## NaInSi2O6 pyroxene
HSE results
computed band-gap energy: 5.58 eV

## monoclinic Fe2P3O10 in P21/m, no. 11
r²SCAN+U results
magnetization M: 0.00 Bohr magnetons per atom

## tetragonal CuHg2BS4 in I-4, no. 82
the Bethe-Salpeter equation for an X-ray absorption spectrum (on r²SCAN's bands) results
BSE-calculated cross-section σ at the first peak of the sulfur K-edge NEXAFS spectrum: 0.23 Mb

## orthorhombic Zr3GeN in Cmcm, no. 63
r²SCAN results
mean atomic volume: 16.9 Å³ per atom

## rhombohedral Rb3CuSe2 in R-3c, no. 167
HSE06 with spin-orbit coupling results
electron density-of-states effective mass on the n side: 0.37 mₑ
computed offset of the lowest direct gap above the band gap: 0.00 eV

## V2GaC MAX phase (10-11) surface
r²SCAN results
surface energy per unit area: 2.34 J/m²

## rhombohedral Ba3ZnO4 in R-3c, no. 167
r²SCANh results
static k value: 22.0

## ScInS3 in I41/amd, temperature: 600, bands: hse06, carriers: electrons, doping: 19
derived from AMSET without the carriers' screening of phonons (r²SCAN's bands fitted to HSE06's, with spin-orbit coupling), and from the phonons' Boltzmann equation (r²SCAN) results
ZT_max (n-type, T = 600 K, κph scaled from 300 K): 0.103

## tetragonal PbTe2 (101) surface in I4/mcm, no. 140
r²SCAN+rVV10 results
surface energy per unit area: 0.39 J/m²

## cubic PtSbTe in P213, no. 198, compare: mixture
RPBE results
V0 (RPBE): 24.96 Å³ per atom
ΔEf (RPBE): -0.367 eV/atom

## hexagonal Ca3AsP2 in P-62m, no. 189
r²SCAN results
r2SCAN starting-point direct band gap: 1.38 eV

## rhombohedral MgAl2Se2S2 in R-3m, no. 166
r²SCAN+rVV10 results
mass per unit volume: 3.18 g cm⁻³
energy above the lowest-energy combination of other phases: 2 meV atom⁻¹
atomization energy per atom: 4.26 eV/atom